Task: estimate the DFT-r2SCAN result for RbNb₄O₁₀ (space group C2/m, No. 12) (remark: the magnetic order is undecided).
Answer: maximum on-site magnetic moment 0.19 Bohr magnetons, saturation magnetic polarisation Js 0.04 T and magnitude of the spin polarisation P at the Fermi energy 44 %

Task: estimate the DFT-r2SCAN result for CsPt₈Si₈ (space group P4/m, No. 83).
Answer: K0 130 GPa

Task: estimate the DFT (LDA) result for a (211)-oriented ScTiPd₂Sn₂ surface (space group P4̄m2, No. 115).
Answer: surface energy σ 1.54 J/m^2

Task: estimate the r2SCAN+rVV10 result for the (041) surface of Na2Ba9Sn3O4 (space group Cmmm).
Answer: work function Φ 2.37 eV